Computed values

[vdW-DF-cx] SnSi5C4Ge2 in P3m1, ε_[1-100] = -0.5%, uniaxial: density of states within about 0.4 eV of the Fermi level = 0.163 states/eV per atom